Simulation summary

Formula	System	Functional	Remark	Result
Si dangling bond (backed by two Si and one O) with added NH2 near the interface of HfO2/SiO2 on Si(001)	0.6 Å deep in Si, interface 1, top SiO2/Si(001) interface	r²SCAN	one site in one model; the site was built around H, so may be tight; a lower structure may be missing; not checked against measurements	binding energy (positive if bound) relative to a free NH2 radical (charge 0 before and after) 3.97 eV; binding energy (positive if bound) relative to a free NH2 radical (Fermi level at the VBM of Si) 3.86 eV; binding energy (positive if bound) relative to a free NH2 radical (Fermi level at mid-gap of Si) 3.97 eV; binding energy (positive if bound) relative to a free NH2 radical (Fermi level at the CBM of Si) 3.97 eV
C dangling bond (backed by three Si) with added NH2 near the interface of SiO2 on the polar faces of 4H-SiC	depth 0.9 Å in the 4H-SiC, SiO2 on C-face (000-1), interface 2	HSE06	one site in one model; the site was built around H, so may be tight; a lower structure may be missing; not checked against measurements	binding energy (positive if bound) relative to a free NH2 radical (charge +1 before and after) 3.56 eV; binding energy (positive if bound) relative to a free NH2 radical (charge 0 before and after) 2.80 eV; binding energy (positive if bound) relative to a free NH2 radical (Fermi level at the VBM of 4H-SiC) 3.42 eV; binding energy (positive if bound) relative to a free NH2 radical (Fermi level at mid-gap of 4H-SiC) 2.80 eV; binding energy (positive if bound) relative to a free NH2 radical (Fermi level at the CBM of 4H-SiC) 1.51 eV